Computed values

Crystal  Case  Functional  Closest Ag-Ru approach [Å]  Bader-analysis charge state of the silver solute (negative = electrons gained) [e]  Extra boundary-normal displacement of the grains compared with the clean boundary (positive = expansion) [Å]
Ag solute at the (10-11)[1-210] STGB in hcp Ru  Ru-site substitution, solute areal density 2.53 nm⁻²  DFT-r2SCAN  2.63  -0.09  0.06